Simulation summary

| crystal | symmetry | case | theory | remark | ΔE_f [eV] |
|---|---|---|---|---|---|
| cubic OScY3 | Pm-3m, cubic | neutral native Sc interstitial (Sc_i), 35-atom supercell, referenced to the pure elements | r2SCAN+SOC | doubtful: it includes the strain energy of another functional's geometry | 3.24 |
| rhombohedral GeLa2Rh3 | R-3m, rhombohedral | neutral La-on-Rh antisite defect (LaRh), 24-atom supercell, referenced to the pure elements | DFT (r2SCAN) | - | 3.07 |
| rhombohedral Mo3N4Zr3 | R32, rhombohedral | neutral vacant N site (VN) (site 2 of 2), 40-atom supercell, referenced to the pure elements | hybrid DFT (HSE06) | doubtful: it includes the strain energy of another functional's geometry | 2.39 |
| tetragonal AgAl9CuTi | P4mm, tetragonal | neutral vacant Al site (VAl) (next to 2 Ag, 8 Al and 2 Cu), 24-atom supercell, referenced to the pure elements | r2SCAN+SOC | doubtful | 0.40 |
| monoclinic Cd2MgO8Zn5 | Pm, monoclinic | neutral Cd-on-Zn antisite defect (CdZn) (site 5 of 5), 32-atom supercell, referenced to the pure elements | DFT (r2SCAN) | - | 1.01 |
| tetragonal Si2Ti3 | P4/mbm, tetragonal | neutral N interstitial (N_i), 30-atom supercell, Ti-rich conditions | SevenNet-l3i5 (machine-learned potential) | - | -2.90 |
| tetragonal CuGa4Pd3Y2 | P-4m2, tetragonal | neutral vacant Pd site (VPd) (4-fold site), 30-atom supercell, referenced to the pure elements | SOGGA | doubtful: it includes the strain energy of another functional's geometry | 1.63 |
| monoclinic AsGa6Sb5 | C2, monoclinic | neutral Sb-on-Ga antisite defect (SbGa) (site 3 of 3), 36-atom supercell, referenced to the pure elements | SevenNet-0 (machine-learned potential) | - | 0.89 |
| rhombohedral Al6Ti7 | R-3m, rhombohedral | neutral vacant Ti site (VTi) (6-fold site), 52-atom supercell, Al-rich conditions | SevenNet-0 (machine-learned potential) | - | 0.08 |
| tetragonal Ca2P3Pd2Pt2 | I-4m2, tetragonal | neutral Ca-on-Pt antisite defect (CaPt), 36-atom supercell, referenced to the pure elements | PET-MAD-S 1.6 (machine-learned potential) | - | 0.95 |
| orthorhombic PdRh2Y5 | Fmmm, orthorhombic | neutral Pd-on-Rh antisite defect (PdRh), 32-atom supercell, referenced to the pure elements | DFT (r2SCAN) | - | 0.11 |
| tetragonal Ge3La2Pd4Si | P-4m2, tetragonal | neutral vacant Ge site (VGe) (5-fold site), 30-atom supercell, referenced to the pure elements | hybrid DFT (HSE06) | doubtful: it includes the strain energy of another functional's geometry | 2.38 |
| tetragonal Br4PdTl2 | P4/mmm, tetragonal | neutral Br-on-Tl antisite defect (BrTl), 28-atom supercell, referenced to the pure elements | r2SCAN+rVV10 | - | 2.97 |
| Mn2Zn5Ga | Pbam | neutral H interstitial, 32-atom cell, from the pure elements | DFT (LDA) | doubtful: it includes the strain energy of another functional's geometry | 0.08 |
| hexagonal Cu2LaNi3 | P6/mmm, hexagonal | neutral native La interstitial (La_i), 36-atom supercell, referenced to the pure elements | DFT (PBEsol) | - | 0.55 |
| Ba3Se2Po | P-3m1 | neutral Se-on-Po antisite, 24-atom cell, from the pure elements | hybrid DFT (HSE06) | doubtful: it includes the strain energy of another functional's geometry | -0.88 |
| TiMoCN | P-3m1 | neutral Ti-on-Mo antisite, 32-atom cell, from the pure elements | DFT (LDA) | doubtful: it includes the strain energy of another functional's geometry | -0.89 |
| orthorhombic Mo3Se8W | Imm2, orthorhombic | neutral native Mo interstitial (Mo_i), 24-atom supercell, referenced to the pure elements | optB88-vdW | doubtful: it includes the strain energy of another functional's geometry | 3.54 |
| hexagonal Ba3In5 | P6_3/mmc, hexagonal | neutral In-on-Ba antisite defect (InBa) (18-fold site), 32-atom supercell, Ba-rich conditions | hybrid DFT (HSE06) | doubtful: it includes the strain energy of another functional's geometry | 2.63 |
| tetragonal CdNa2Se4Si | I-42m, tetragonal | neutral native Se interstitial (Se_i), 32-atom supercell, referenced to the pure elements | DFT (PBEsol) | - | 1.33 |
| tetragonal Ge5La8Pt | I-4, tetragonal | neutral vacant La site (VLa) (9-fold site), 28-atom supercell, referenced to the pure elements | r2SCAN+SOC | doubtful: it includes the strain energy of another functional's geometry | 3.09 |
| tetragonal Al3Ga3Nb2 | P-4m2, tetragonal | neutral Ga-on-Al antisite defect (GaAl) (next to 4 Al, 4 Ga and 4 Nb), 32-atom supercell, referenced to the pure elements | DFT (PBEsol) | - | 0.16 |
| LaCuOTe | P4/nmm | neutral O vacancy, 32-atom cell, from the pure elements | DFT (PBEsol) | - | 6.25 |
| monoclinic AsSb3Te3 | C2/m, monoclinic | neutral Te-on-Sb antisite defect (TeSb) (site 3 of 3), 42-atom supercell, referenced to the pure elements | TM | doubtful: it includes the strain energy of another functional's geometry | 1.04 |